Q: What does PBEsol give for a (001)-oriented Pt5NiCu6 surface (Immm, #71) (17.1 Å thick film) (remark: doubtful: a missing or small moment may come from starting with too little spin, or none)?
A: The density of states N(E) averaged over approximately E_F ± 0.2 eV is 1.253 states/eV per atom.

Task: estimate the rev-vdW-DF2 result for a 2D sheet of ZrSnS2Se2 (Cm, #8) (1-layer).
Answer: density of states N(E) averaged over approximately E_F ± 0.2 eV 0.168 states/eV per atom

Task: estimate the optPBE-vdW result for the (11-20) surface of SrNiCuSi (R3m) (4.0 Å film).
Answer: density of states N(E) averaged over approximately E_F ± 0.2 eV 0.959 states/eV per atom

Q: What does r2SCAN+D3(BJ) give for CaY2As2 (P4/mbm, #127)?
A: The density of states N(E) averaged over approximately E_F ± 0.2 eV is 0.218 states/eV per atom.

Q: What does r2SCAN+D3(BJ) give for a (100)-oriented Cu8Al3 surface (C2/m, #12) (8.0 Å thick film) (remark: doubtful)?
A: The density of states N(E) averaged over approximately E_F ± 0.2 eV is 0.337 states/eV per atom.

Q: What does HSE06 give for the (101) surface of Rh2In2Sn (P4/mbm) (11.4 Å film)?
A: The density of states N(E) averaged over approximately E_F ± 0.2 eV is 0.359 states/eV per atom.

Task: estimate the PBEsol result for PtPdAgB (R3m, #160).
Answer: density of states N(E) averaged over approximately E_F ± 0.2 eV 0.215 states/eV per atom, mean Fermi velocity ⟨v_F⟩ 7.649 10⁵ m/s, VRH shear modulus G 33.58 GPa, modulus of elasticity (Hill average) 93.80 GPa, elastic stiffness c11 172.4 GPa and elastic stiffness c12 120.1 GPa

Task: estimate the PBEsol result for a (100)-oriented NbRh8 surface (I4/mmm, #139) (8.1 Å thick film).
Answer: density of states N(E) averaged over approximately E_F ± 0.2 eV 1.315 states/eV per atom

Q: What does r2SCAN+rVV10 give for a (010)-oriented Ni2CuAl4 surface (Amm2, #38) (6.9 Å thick film)?
A: The density of states N(E) averaged over approximately E_F ± 0.2 eV is 0.450 states/eV per atom.

Task: estimate the r²SCAN result for a (110)-oriented ordered Hf0.8Zr0.2C surface (I4/m, #87) (20.7 Å thick film).
Answer: density of states N(E) averaged over approximately E_F ± 0.2 eV 0.111 states/eV per atom

Task: estimate the HSE06 result for a (100)-oriented Ti2Pt3Zn surface (C2/m, #12) (12.3 Å thick film).
Answer: density of states N(E) averaged over approximately E_F ± 0.2 eV 0.290 states/eV per atom, spin polarisation near the Fermi level -9.12 % and largest local spin magnetic moment μ_spin 0.808 μ_B

Q: What does TM give for a (11-20)-oriented Y2PdSe surface (R-3m, #166) (7.9 Å thick film)?
A: The density of states N(E) averaged over approximately E_F ± 0.2 eV is 0.407 states/eV per atom.